DFT results

Within optB88-vdW//rev-vdW-DF2, H2O on (110)-oriented tetragonal MoSi2 with a mixed Mo/Si terminating layer (remark: the same calculation in rev-vdW-DF2 missed its lab check on binding energies) is found to have a G_ads (harmonic), 10 Pa, 200 °C of 0.36 eV, a G_ads (harmonic), 10 Pa, 300 °C of 0.57 eV and a G_ads (harmonic), 10 Pa, 400 °C of 0.78 eV.
F(ads) on RhAl(110), Al/Rh-terminated was studied in rev-vdW-DF2 (remark: this method missed its lab check on binding energies), where its G_ads (harmonic), 10 Pa, 200 °C equals -3.77 eV, its G_ads (harmonic), 10 Pa, 300 °C equals -3.58 eV and its G_ads (harmonic), 10 Pa, 400 °C equals -3.38 eV.
Within RPBE//rev-vdW-DF2, SiO adsorbed on Ni/Si-terminated NiSi(111) (remark: the same calculation in rev-vdW-DF2 missed its lab check on binding energies) is found to have a G_ads (harmonic), 10 Pa, 200 °C of -1.35 eV, a G_ads (harmonic), 10 Pa, 300 °C of -1.09 eV and a G_ads (harmonic), 10 Pa, 400 °C of -0.83 eV.
Ir(MeCp)(cod) adsorbed on Ir(111) (cod: 1,5-cyclooctadiene) was studied in r2SCAN+rVV10//rev-vdW-DF2 (remark: the same calculation in rev-vdW-DF2 missed its lab check on binding energies), where its G_ads (harmonic), 10 Pa, 200 °C equals -0.31 eV, its G_ads (harmonic), 10 Pa, 300 °C equals -0.02 eV and its G_ads (harmonic), 10 Pa, 400 °C equals 0.27 eV.
CH3C(CH3)NH adsorbed on the Mo(110) surface was studied in optB88-vdW//rev-vdW-DF2 (remark: the same calculation in rev-vdW-DF2 missed its lab check on binding energies), where its G_ads (harmonic), 10 Pa, 200 °C equals -0.73 eV, its G_ads (harmonic), 10 Pa, 300 °C equals -0.44 eV and its G_ads (harmonic), 10 Pa, 400 °C equals -0.16 eV.
adsorbed AlF3 on Al/Ni-terminated NiAl(110) was studied in rev-vdW-DF2 (remark: this method missed its lab check on binding energies), where its G_ads (harmonic), 10 Pa, 200 °C equals -0.62 eV, its G_ads (harmonic), 10 Pa, 300 °C equals -0.36 eV and its G_ads (harmonic), 10 Pa, 400 °C equals -0.11 eV.
Within rev-vdW-DF2, adsorbed CH3NH2 on Al/Sc-terminated Al3Sc(111) (remark: this method missed its lab check on binding energies) is found to have a G_ads (harmonic), 10 Pa, 200 °C of 0.05 eV, a G_ads (harmonic), 10 Pa, 300 °C of 0.28 eV and a G_ads (harmonic), 10 Pa, 400 °C of 0.52 eV.
SiFI3 adsorbed on CsCl-type RuSi(110) with Ru/Si termination was studied in optB88-vdW//rev-vdW-DF2 (remark: the same calculation in rev-vdW-DF2 missed its lab check on binding energies; some starts fell apart, so it may be short-lived), where its G_ads (harmonic), 10 Pa, 200 °C equals 0.22 eV, its G_ads (harmonic), 10 Pa, 300 °C equals 0.48 eV and its G_ads (harmonic), 10 Pa, 400 °C equals 0.75 eV.
Al(N(CH3)2)2I* on γ-TiAl(110) with Al termination was studied in RPBE//rev-vdW-DF2 (remark: the same calculation in rev-vdW-DF2 missed its lab check on binding energies), where its G_ads (harmonic), 10 Pa, 200 °C equals 0.23 eV, its G_ads (harmonic), 10 Pa, 300 °C equals 0.55 eV and its G_ads (harmonic), 10 Pa, 400 °C equals 0.88 eV.
Within optB88-vdW//rev-vdW-DF2, CO adsorbed on the Rh(111) surface (remark: the same calculation in rev-vdW-DF2 missed its lab check on binding energies) is found to have a G_ads (harmonic), 10 Pa, 200 °C of -0.83 eV, a G_ads (harmonic), 10 Pa, 300 °C of -0.59 eV and a G_ads (harmonic), 10 Pa, 400 °C of -0.35 eV.
Ni(111) with adsorbed SiH3OC(CH3)(CHC(CH3)(O)) was studied in r2SCAN+rVV10//rev-vdW-DF2 (remark: the same calculation in rev-vdW-DF2 missed its lab check on binding energies; a lower, chelated state may have been missed; some starts fell apart, so it may be short-lived), where its G_ads (harmonic), 10 Pa, 200 °C equals 0.33 eV, its G_ads (harmonic), 10 Pa, 300 °C equals 0.59 eV and its G_ads (harmonic), 10 Pa, 400 °C equals 0.86 eV.
Within rev-vdW-DF2, HCHO on Ni-terminated δ-Ni2Si(100), axes b < a < c (remark: this method missed its lab check on binding energies) is found to have a G_ads (harmonic), 10 Pa, 200 °C of 0.19 eV, a G_ads (harmonic), 10 Pa, 300 °C of 0.44 eV and a G_ads (harmonic), 10 Pa, 400 °C of 0.69 eV.
Within RPBE//rev-vdW-DF2, HF adsorbed on Si-terminated Mo5Si3(110) (remark: the same calculation in rev-vdW-DF2 missed its lab check on binding energies) is found to have a G_ads (harmonic), 10 Pa, 200 °C of 0.86 eV, a G_ads (harmonic), 10 Pa, 300 °C of 1.04 eV and a G_ads (harmonic), 10 Pa, 400 °C of 1.22 eV.
Within optB88-vdW//rev-vdW-DF2, C2H4 adsorbed on Si-terminated ZrSi2(021) (axes c < a < b) (remark: the same calculation in rev-vdW-DF2 missed its lab check on binding energies) is found to have a G_ads (harmonic), 10 Pa, 200 °C of 0.06 eV, a G_ads (harmonic), 10 Pa, 300 °C of 0.32 eV and a G_ads (harmonic), 10 Pa, 400 °C of 0.58 eV.
Within rev-vdW-DF2, CH3C(CH2)OH adsorbed on Ru(0001) (remark: this method missed its lab check on binding energies) is found to have a G_ads (harmonic), 10 Pa, 200 °C of -0.23 eV, a G_ads (harmonic), 10 Pa, 300 °C of 0.05 eV and a G_ads (harmonic), 10 Pa, 400 °C of 0.33 eV.
WO2Cl adsorbed on W(110) was studied in optB88-vdW//rev-vdW-DF2 (remark: the same calculation in rev-vdW-DF2 missed its lab check on binding energies), where its G_ads (harmonic), 10 Pa, 200 °C equals -3.80 eV, its G_ads (harmonic), 10 Pa, 300 °C equals -3.51 eV and its G_ads (harmonic), 10 Pa, 400 °C equals -3.21 eV.
CH3NH2 on the Si-terminated C49-TiSi2(021) surface (a < c < b) was studied in rev-vdW-DF2 (remark: this method missed its lab check on binding energies), where its G_ads (harmonic), 10 Pa, 200 °C equals 0.23 eV, its G_ads (harmonic), 10 Pa, 300 °C equals 0.47 eV and its G_ads (harmonic), 10 Pa, 400 °C equals 0.71 eV.
Within RPBE//rev-vdW-DF2, surface-bound HCN on (210)-oriented TiSi (silicon termination, axial lengths b < c < a) (remark: the same calculation in rev-vdW-DF2 missed its lab check on binding energies) is found to have a G_ads (harmonic), 10 Pa, 200 °C of 0.32 eV, a G_ads (harmonic), 10 Pa, 300 °C of 0.58 eV and a G_ads (harmonic), 10 Pa, 400 °C of 0.83 eV.
Ti(N(CH3)2)3Cp adsorbed on Al-terminated Al3Ti(110) was studied in r2SCAN+rVV10//rev-vdW-DF2 (remark: the same calculation in rev-vdW-DF2 missed its lab check on binding energies), where its G_ads (harmonic), 10 Pa, 200 °C equals 0.46 eV, its G_ads (harmonic), 10 Pa, 300 °C equals 0.78 eV and its G_ads (harmonic), 10 Pa, 400 °C equals 1.11 eV.
Within rev-vdW-DF2, C2H2 adsorbed on N-terminated ε-TaN(10-11) (remark: this method missed its lab check on binding energies) is found to have a G_ads (harmonic), 10 Pa, 200 °C of -2.38 eV, a G_ads (harmonic), 10 Pa, 300 °C of -2.12 eV and a G_ads (harmonic), 10 Pa, 400 °C of -1.86 eV.
CH2CHCCH on Al-terminated θ-CuAl2(001) was studied in RPBE//rev-vdW-DF2 (remark: the same calculation in rev-vdW-DF2 missed its lab check on binding energies), where its G_ads (harmonic), 10 Pa, 200 °C equals -0.37 eV, its G_ads (harmonic), 10 Pa, 300 °C equals -0.07 eV and its G_ads (harmonic), 10 Pa, 400 °C equals 0.23 eV.
cyclic CH(SiCl3)CHCHCHCH adsorbed on Si-terminated NbSi2(10-12) was studied in r2SCAN+rVV10//rev-vdW-DF2 (remark: the same calculation in rev-vdW-DF2 missed its lab check on binding energies), where its G_ads (harmonic), 10 Pa, 200 °C equals -0.06 eV, its G_ads (harmonic), 10 Pa, 300 °C equals 0.25 eV and its G_ads (harmonic), 10 Pa, 400 °C equals 0.56 eV.
PH3 adsorbed on Mo/N-terminated β-Mo2N(001) was studied in rev-vdW-DF2 (remark: this method missed its lab check on binding energies), where its G_ads (harmonic), 10 Pa, 200 °C equals -0.14 eV, its G_ads (harmonic), 10 Pa, 300 °C equals 0.08 eV and its G_ads (harmonic), 10 Pa, 400 °C equals 0.30 eV.
Within rev-vdW-DF2, atomic F adsorbed on N/Ti-terminated TiN(100) (remark: this method missed its lab check on binding energies) is found to have a G_ads (harmonic), 10 Pa, 200 °C of -4.50 eV, a G_ads (harmonic), 10 Pa, 300 °C of -4.30 eV and a G_ads (harmonic), 10 Pa, 400 °C of -4.09 eV.